First-principles data

LuFe2O4 in Pm | r2SCAN+U shifted to the HSE06 gap | refractive index n (λ → ∞) 2.40 | ion-clamped dielectric constant 5.76 | index of refraction at 589 nm 1.95 | zero-frequency electronic birefringence Δn(0) 0.541 | birefringence value (Δn) at λ = 589 nm 0.929 | photon energy hν at the 1 per micron onset of direct absorption 1.58 eV
Cu5SiSb in P4/mmm | r²SCAN | imaginary dielectric function ε_2 (interband only) at 0.5 eV 36 | imaginary dielectric function ε_2 (interband only) at 0.75 eV 21 | imaginary dielectric function ε_2 (interband only) at 1 eV 9.8 | imaginary dielectric function ε_2 (interband only) at 1.25 eV 6.7 | imaginary dielectric function ε_2 (interband only) at 1.5 eV 5.4 | imaginary dielectric function ε_2 (interband only) at 2 eV 8.9
ScRhSi₂ (scandium rhodium silicide) in Pnma | r²SCAN | imaginary dielectric function ε_2 (interband only) at 3 eV 20 | imaginary dielectric function ε_2 (interband only) at 5 eV 11
scheelite-type EuMoO₄ | r²SCAN | PDOS(E_F) of europium 5d orbitals per eV per atom of Eu 0.009 | PDOS(E_F) of europium 4f orbitals per eV per atom of Eu 1.29 | PDOS(E_F) of molybdenum 4d orbitals per eV per atom of Mo 0.041 | PDOS(E_F) of oxygen 2p orbitals per eV per atom of O 0.008
Sr₄FeMoO₈ (strontium iron molybdenum oxide) in C2/m | r2SCAN+U | average electron effective mass 1.30 m_0
La₂Pt₃P (lanthanum platinum phosphide) in Fmmm | r²SCAN | principal component of the electric field gradient at the phosphorus site -3.63 ×10²¹ V/m² | P-site field-gradient asymmetry parameter 0.00
Sr₄GeN₄ in P2₁/c | r2SCAN shifted to the HSE06 gap | principal refractive index at 589 nm (axis close to the bc-plane normal) 2.61 | b-axis refractive index at 589 nm 2.65 | RI at 589 nm (3° from the c axis) 2.76
Li₃Ni₂RuO₆ (lithium nickel ruthenium oxide) in C2/m | r2SCAN+U | net magnetic moment μ 0.0 Bohr magnetons per atom